Computed values

formula & symmetry & system & theory & calculated band gap [eV] & experiment \\
\hline
ordered ZnGe0.5Si0.5N2 & Pc & (010)-plane biaxial strain: -1.5% & HSE06@PBE & 4.3 & - \\
ZrNb3 & P2/m & - & DFT-PBEsol & 0.0 & Zr0.25Nb0.75 (alloy): band gap = 0 eV (metallic, no gap) \\
AlB3N4 & P-6m2 & - & GW (G0W0 from PBEsol) & 4.3 & - \\
alpha-NaOH & - & initialized in the P21/m phase & GW (G0W0 from PBE) & 5.6 & - \\
WMoSe4 & - & sheet & DFT-PBE & 1.5 & - \\
KNaPt4Se3S3 & Cm & +1.6% biaxial strain in the (001) plane & DFT-PBE & 0.9 & - \\
LiAsO2 & R-3m & - & DFT (LDA) & 1.1 & - \\
rutile (TiO2) & - & (001)-plane biaxial strain: -0.5% & GW (G0W0 from PBE) & 3.2 & unstrained TiO2 (rutile, P42/mnm): band gap = 3.05 eV (approximate) \\